Calculated properties

an O vacancy near the interface of amorphous HfO2 on amorphous Al2O3, 3.1 Å into the amorphous Al2O3 from interface 2, at a site bonded to 3 Al / DFT-r2SCAN (remark: one site in one model; shallow levels aren't counted; the defect moves or rebonds away from this site; a lower structure may be missing) / stable charge with the Fermi level at the VBM of amorphous HfO2: 2 e / stable charge with the Fermi level at the CBM of amorphous HfO2: 0.00 e
elementary step Si(CH₃)(OC(CF₃)(CHC(CF₃)(O)))* → SiOC(CF₃)(CHC(CF₃)(O))* + CH₃* over Ru(0001) / optB88-vdW//rev-vdW-DF2 (remark: the same calculation in rev-vdW-DF2 missed its lab check) / activation barrier from the adsorbed reactant: 1.13 eV
gas-phase reaction IrCl(CO)3 → Ir(CO)3 + Cl / RPBE//PBE0-D3(BJ) (remark: not checked against measurements) / reaction enthalpy at 298 K: 342.6 kJ/mol
Rh(CH₂CHCH₂)₃ on CH₂CHCH₂-precovered Rh(111) (1.9 CH₂CHCH₂/nm²), surface cell area 1.57 nm² / RPBE//rev-vdW-DF2 (remark: the same calculation in rev-vdW-DF2 missed its lab check on clean surfaces; it may split as it lands; it binds differently on the clean surface) / change in adsorption energy from the clean surface (positive if weaker): 0.26 eV
gaseous TaCl4(dmp), name: tetrachloro(3-dimethylaminopropyl)tantalum / ωB97M-V//ωB97X-D3(BJ) / C 2p share of the orbital emptied by vertical ionization: 49 % / Cl 3p share of the orbital emptied by vertical ionization: 22 % / Ta 5d share of the orbital emptied by vertical ionization: 14 % / H 1s share of the orbital emptied by vertical ionization: 7 % / root-mean-square radius of the orbital emptied by vertical ionization: 2.1 Å
freestanding corundum-type Al₂O₃ (α phase, R-3c) nanosheet with (01-12) faces and a thickness of 14 cation layers, indices defined for lattice constants 4.8, 4.8, 13.0 Å, nothing adsorbed / r2SCAN+rVV10 (remark: not checked against measurements; the k-mesh can miss a band edge) / ionisation energy (mean of both faces): 6.58 eV / electron affinity (mean of both faces): 1.73 eV / computed band gap (counting any surface states): 4.9 eV
β-Si₃N₄(0001) surface with 6.0 NH₂/nm² and 6.0 NH/nm², reaction N-H* + GaMe3 → N-GaMe2* + CH4 (first ligand exchange), 1.50 nm² surface cell / HSE06-D3(BJ)//r2SCAN+rVV10 (remark: not checked against measurements) / adsorption energy before reaction (negative if bound): -1.14 eV / reaction energy (from the separated reactants to the separated products): -1.01 eV / reaction energy (from the separated reactants to the adsorbed products, before desorption): -1.16 eV / desorption energy of the gaseous product: 0.15 eV
CHCNH₂ on Co(0001) / r2SCAN+rVV10//rev-vdW-DF2 (remark: the same calculation in rev-vdW-DF2 missed its lab check) / adsorption energy (negative if bound): -3.29 eV / formation energy (against CH4(g), NH3(g) and H2(g)): 2.30 eV
gaseous methoxo(methyl)bis(methylcyclopentadienyl)hafnium (Hf(MeCp)2Me(OMe)), Hf atom (bonded to O and 11 C), single molecule in vacuum / PBEsol ΔSCF on r2SCAN+rVV10 geometries (remark: its lab check passed, but lacked some of these elements; its calibration, in a metal, may not carry over; less sure for a transition metal in a compound) / core-level Hf 4f7/2 binding energy (from the vacuum level, calibrated to one measured line): 20.62 eV
single gas-phase pair of neutral Ba and Au atoms, lowest electronic state found, unrestricted calculation / scalar-relativistic LDA (remark: unlike r2SCAN's) / net number of unpaired spins (0.45 Å apart): 1 / net number of unpaired spins (0.8 Å apart): 3
gas-phase reaction [V(OiPr)4]2 → 2 V(OiPr)4 / PBE0-D3(BJ) (remark: not checked against measurements; a ground state's spin is unsure) / dissociation enthalpy at 298 K: 88.2 kJ/mol / reaction entropy at 298 K and 1 bar: 271 J/(mol K)
(1,5-cyclooctadiene)(ethylcyclopentadienyl)iridium adsorbed on bare Ir(111), molecular adsorption, coverage 0.63 nm⁻² / vdW-DF2 (remark: the same calculation in r2SCAN+rVV10 missed its lab check) / adsorption energy (negative if bound): -0.98 eV
hydroxylated wz-ZnO(0001) (5.6 μ-OH nm⁻²), surface O atom (bonded to H and Zn, and to Zr of the adsorbate; donating an H bond to O; 0.5 Å above the adsorbate-free surface's top heavy atom) beside the adsorbed product of the step O-H* + Zr(NMe2)4 → O-Zr(NMe2)3* + HNMe2, areal coverage of 0.92 per square nanometer / r2SCAN ΔSCF on r2SCAN+rVV10 geometries (remark: its lab check passed, but had no case like this; the slab has an unscreened polarization field; the product may have lower forms) / final-state (screening) part of the O 1s shift (relative to the substrate's own line): 0.89 eV
single gas-phase pair of neutral Sc and Ga atoms, lowest-energy state found, classical scattering from the repulsive branch, Ga incident on Sc at rest, as a function of laboratory energy / scalar-relativistic r2SCAN (remark: not checked against measurements) / nuclear stopping cross section (at 255 eV): 442 eV Å² / nuclear stopping cross section (at 765 eV): 774 eV Å² / nuclear stopping cross section (at 2551 eV): 1300 eV Å² / nuclear stopping cross section (at 7653 eV): 1990 eV Å²
Zr3O (space group R-3c), r2SCAN structure / HSE06 + Boltzmann transport with a constant mean free path (remark: not checked against measurements) / transverse orbital magnetoresistance Δρ/ρ (averaged over three axes, with field times mean free path at 100 T nm): 2.7 % / transverse orbital magnetoresistance Δρ/ρ (averaged over three axes, with field times mean free path at 1000 T nm): 63 % / longitudinal orbital magnetoresistance Δρ/ρ (averaged over three axes, with field times mean free path at 100 T nm): 1.0 % / longitudinal orbital magnetoresistance Δρ/ρ (averaged over three axes, with field times mean free path at 1000 T nm): 11 %
wurtzite CoO(0001) with 5.7 bridging OH per nm² (a model of cobalt's native oxide), reaction Ru(EtCp)2 → C14H17Ru* + H* (by C-H scission; Ru(EtCp)2 = bis(ethylcyclopentadienyl)ruthenium) at a full inhibitor layer of aniline (bound by aniline + OH* → C6H6N* + H2O; 3.6 per nm²), 1.40 nm² cell / r2SCAN+rVV10 (remark: an unconfirmed saddle) / reacting H-O distance at the transition state: 1.15 Å / reacting C-Co distance at the transition state: 2.18 Å / reacting C-H distance at the transition state: 1.52 Å / reacting O-Co distance at the transition state: 2.75 Å
Si(OH)₂F–OSiH₃ + H₃O⁺(aq) (Si–O acid hydrolysis, SiO₂ cluster model), 1 further explicit water, etchant at 1 mol/L, associative path / ωB97M-V/SMD//B3LYP-D4 (remark: this method missed its lab check; the change with temperature is unreliable; a structure keeps a stray imaginary mode; with so few waters the separated reactants lie too high, so the etchant seems too reactive) / Gibbs energy barrier at 80 °C (largest rise from the reactants or any minimum reached first): 90.1 kJ/mol / log10 of the Eyring rate per bond in s⁻¹ (80 °C, 1 mol/L of etchant): -0.5 / Gibbs energy barrier at 160 °C (largest rise from the reactants or any minimum reached first): 102.7 kJ/mol / log10 of the Eyring rate per bond in s⁻¹ (160 °C, 1 mol/L of etchant): 0.6
heavily doped Si (Fd-3m) with In substituting for 1.85% of the host atoms (9.2×10²⁰ cm⁻³), periodic charge-neutral doping, pristine r2SCAN lattice constants, SOC not included / TASK on r2SCAN geometries (remark: not checked against measurements) / spectral weight kept by the unfolded band (at the Fermi surface): 69 % / share of the band on In (at the Fermi surface): 13 % / share of the band on the replaced atom before doping (at the Fermi surface): 1.9 %
amorphous InGaZnO_x (In/Ga/Zn molar ratio 2/1/3), In atom (neighbours O at 2.10, 2.12, 2.17, 2.23, 2.26 and 2.35 Å; nearest metal In at 3.21 Å; 3.12 Å from the defect) at interstitial H (charge 0; as H on metal; nearest metals Zn at 1.8 Å, Zn at 1.9 Å, Zn at 2.6 Å, Ga at 2.6 Å and Zn at 3.0 Å) / LAK on r2SCAN geometries (remark: a learned potential made the glass; the structure isn't a minimum in HSE06; the isotropic part lacks core polarization; this form is never the stable one in HSE06) / isotropic ¹¹⁵In hyperfine coupling: -29.9 MHz / principal ¹¹⁵In hyperfine value (smallest in size): -28.7 MHz / principal ¹¹⁵In hyperfine value (middle in size): -29.8 MHz / principal ¹¹⁵In hyperfine value (largest in size): -31.2 MHz
C1 Si1 (space group P6₃mc, hexagonal), 4H phase, sheared along [0001] on (10-10), remaining stresses zero / HSE06 on r2SCAN geometries (remark: on a coarse k-mesh that may miss the band edges) / band gap (at r2SCAN's highest stress): 0.41 eV
amorphous SiO2 with 4.1 OH per nm², carrying the product of O-H* + Mo(C6H6)2 → O-Mo(C6H6)(C6H6·H)*, reaction Mo(C6H6)(C6H6·H)* + H2 → Mo(C6H6·H)(H2)* + C6H6 (with further changes of bonds, with the co-reactant's H-H bond parted), 1.45 nm² cell / rev-vdW-DF2//r2SCAN+rVV10 (remark: not checked against measurements; one patch of a glass that a learned potential made; other bonds change too; the precursor's own reaction is doubtful; the slab has a lower form) / reaction energy (from the separated reactants to the separated products): 1.30 eV
an isolated pair of neutral S and Ag atoms, lowest electronic state found, spin-unrestricted / scalar-relativistic r2SCAN / net number of unpaired spins (2 Å apart): 1 / net number of unpaired spins (2.2 Å apart): 1
CH₃O adsorbed on Mo(110) in the presence of 1.7 preadsorbed ethylbenzene molecules per nm², 1.75 nm² cell, PhEt: ethylbenzene / rev-vdW-DF2 (remark: this method missed its lab check on clean surfaces; the search may have missed a lower arrangement of the layer; the clean surface's cell may differ in width) / change in adsorption energy from the clean surface (positive if weaker): 0.21 eV
sublimation Pr(C2H12B2N)3(s) → Pr(C2H12B2N)3(g) (C2H12B2N has SMILES [BH3-][N+]([BH3-])(C)C), chain-like P21/c structure with a 4-formula-unit primitive cell / rev-vdW-DF2 (remark: this method missed its lab check on differences between like compounds; this functional's sublimation energies depend on the pseudopotentials) / static sublimation energy (no vibrations): 223.2 kJ/mol / sublimation enthalpy at 298 K (estimated as the static energy minus 2RT): 218.3 kJ/mol